Computed values

| formula | space group | case | theory | remark | result |
|---|---|---|---|---|---|
| periclase (magnesium monoxide) | - | B substituting for O (BO), 1×10^20 uncharged defects per cm³, each with 3 unpaired electrons | PBEsol (partly with r2SCAN force constants) + T-matrix and Boltzmann transport | the same calculation in r2SCAN missed its lab check; leaves out scattering by the defect's spin or reorientation | κ_L at 200 K 70.4 W/m-K; κ_L at 400 K 34.2 W/m-K; κ_L at 600 K 22.1 W/m-K |
| clean AlN(10-10) | - | reaction C3H8(g) → CH(CH3)2* + H* (dissociative adsorption; CH(CH3)2 goes to the Al atom and H to the N atom) at two bonded surface atoms (bare Al and bare N), 1.23 nm² cell | rev-vdW-DF2//r2SCAN+rVV10 | r2SCAN+rVV10 missed its lab check on barriers | activation energy from the adsorbed state 0.84 eV; relative energy of the transition state (zero = separated reactants) 0.34 eV; reverse activation energy 1.78 eV; max(E_j − E_i) over all states i and later states j of the reaction path 0.84 eV |
| ScAl | Pm-3m | Mn substituting for Al (MnAl) | r²SCAN | - | net Bader charge of manganese -0.89 e; atomic magnetic moment of manganese 3.84 μB; V_rel 2.1 Å^3; d_min(Mn-Sc) 2.92 Å; d_min(Mn-Al) 3.32 Å |
| shorted capacitor of wurtzite Al0.67Sc0.33N (0001) on Pt(111) and under Au(111) | - | 8 cation planes thick, ordered alloy with zigzag chains of the rarer cation, fcc Pt and fcc Au strained to fit the film, abrupt single-domain model, polarized toward the top interface | r2SCAN+rVV10 | not checked against measurements | ratio of the out-of-plane polarization in the middle of the film to that of the bulk 97 % |
| 4H-carborundum | - | Si–Si defect pair (SiC–SiC), 4H polytype, charge +1, spin 1/2, on the hexagonal site of C and the hexagonal site of C, about Cs symmetry, nucleus: Si with 3 C at 1.86 to 1.87 Å and 1 Si at 2.22 Å, 2.22 Å from the atom with the most spin, mean of 2 alike | DD-PBE0 on HSE06 geometries | - | Voronoi spin population of the atom 0.095 electrons |
| SiH2I adsorbate on RuSi(110) in the CsCl structure, terminated by both Ru and Si, carrying 14.4 preadsorbed Si per nm² | - | surface cell area 0.97 nm² | rev-vdW-DF2 | this method missed its lab check on clean surfaces; the surface itself rearranges | E_f [SiH4(g)/HI(g)/H2(g) reference] -1.28 eV; change in adsorption energy relative to the clean surface (positive = weaker binding) 1.02 eV |
| the reaction Rh(acac)(cod)* + O* → Rh(cod)* + CH3C(O)2CHC(CH3)O* on Rh(111) precovered with 7.6 O per nm² | - | 1.57 nm² cell, acac: acetylacetonate, cod: 1,5-cyclooctadiene | harmonic transition-state theory on RPBE//rev-vdW-DF2 | the layer rearranges into a higher form than its reference, and a lower one may exist; the layer has a lower arrangement that the search missed; the barrier may be too high, as the path starts above the reactants' lowest state; the search may have missed a lower arrangement of the layer; the barrier may be too low, as DFT didn't follow the whole path; DFT didn't follow the whole path; may be too fast, as any rise to the separated fragments isn't counted | log10 k_fwd (s⁻¹ per site, unit coverages) at 200 °C -10.4; log10 k_fwd (s⁻¹ per site, unit coverages) at 300 °C -6.5; log10 k_fwd (s⁻¹ per site, unit coverages) at 400 °C -3.8 |
| the reaction SiH2I2* → SiH2I* + I* on Si-terminated tetragonal MoSi2(112) precovered with 19.4 Mo per nm² | - | 1.24 nm² cell | harmonic transition-state theory on r2SCAN+rVV10//rev-vdW-DF2 | the same calculation in rev-vdW-DF2 missed its lab check on clean surfaces' barriers; the surface itself rearranges; the layer rearranges into a lower form than its reference; an adsorbed state may be short-lived; the path may rise further; only an estimate, as no saddle converged; may be too fast, as any rise to the separated fragments isn't counted; a reactant or product has no intact minimum; further bonds break past the saddle | lg(k_rev/s⁻¹) at 300 °C, site-normalised, unit coverages -24.8 |
| baddeleyite (zirconium(IV) oxide) | - | Al–Ta defect pair (AlZr–TaZr), most stable geometry for each charge state | r²SCAN | not checked against measurements | lowest eigenvalue of the elastic dipole tensor in charge state 0 (positive for lattice expansion) -20.2 eV; middle principal value of the elastic dipole tensor P_ij at q = 0 (positive = expands the crystal) -11.9 eV; largest eigenvalue of the defect force-dipole tensor at charge 0 (positive when the defect expands the lattice) -5.6 eV |
| amorphous 1:4:1 indium-gallium-zinc oxide | - | Ga atom (bonded to 4 O at 1.84 to 1.87 Å), pristine, quenched model 3 | r2SCAN with semicore states | such values missed their lab check; a learned potential made the glass | C_Q(⁷¹Ga) -21.6 MHz |
| V_O near the HfSiO4/Si(001) interface | - | 1.2 Å into a-HfSiO4 from interface 2 (lower Si(001)/a-HfSiO4 interface), site bonded to 1 Hf and 1 Si | r²SCAN | one site in one model; not converged with the cell's size; a lower structure may be missing; the same calculation in HSE06 missed its lab check | effective correlation energy U_eff at charge state +1 -0.27 eV |
| gaseous GeF(dmamp) | - | name: (1-dimethylamino-2-methyl-2-propoxo)fluorogermanium | binary-encounter-Bethe (BEB) theory on G0W0 levels//ωB97X-D3(BJ) | not checked against measurements | total electron-impact ionization cross section at 10 eV 0.200 Å²; total electron-impact ionization cross section at 12 eV 0.903 Å²; total electron-impact ionization cross section at 15 eV 2.95 Å²; total electron-impact ionization cross section at 20 eV 8.25 Å²; total electron-impact ionization cross section at 30 eV 16.4 Å²; total electron-impact ionization cross section at 50 eV 23.4 Å² |
| amorphous 4:2:3 indium-gallium-zinc oxide | - | O atom (bonded to 1 In, 1 Ga and 2 Zn; 3.97 Å from the defect) at interstitial H (charge +1; as a hydroxyl; nearest metals In at 2.6 Å, In at 2.7 Å, In at 2.8 Å, In at 2.9 Å and Ga at 3.1 Å) | r²SCAN | not checked against measurements; a learned potential made the glass; without the cell's charged background, about 0.2 eV higher per unit of positive charge; with the core hole its sign may differ | initial-state O 1s binding energy relative to the average for oxygen in the defect-free film 0.51 eV; initial-state O 1s core-level shift (CLS) from the same atom's binding energy in the pristine structure 0.04 eV |
| the reaction CH3CH2OH* → CH2CH2OH* + H* on Mo(110) precovered with 2.9 (CH3)3CN per nm² | - | 1.75 nm² cell | optB88-vdW//rev-vdW-DF2 | not checked against measurements | ΔE_rxn (species adsorbed separately) -0.19 eV |
| one cadmium atom on an unsupported 1T-phase HfS2 monolayer with one sulfur vacancy on the upper side | - | adsorbed from below | r2SCAN+rVV10 | - | Cd Bader charge 0.06 e; Hirshfeld atomic spin moment, Cd 0.00 μB; total spin moment M_tot 0.0 μB; d_min(Cd–S) 3.61 Å |
| Hf0.5Zr0.5O2, polar orthorhombic phase (Pca21) | - | ε = -3% (biaxial), (101) film, Hf16Zr16O64 SQS supercell, uniform P reversal, spacer and polar layers trading places | r2SCAN+rVV10 | - | V/N_cation at the transition state 33.59 Å^3; calculated energy band gap (at the transition state) 4.74 eV |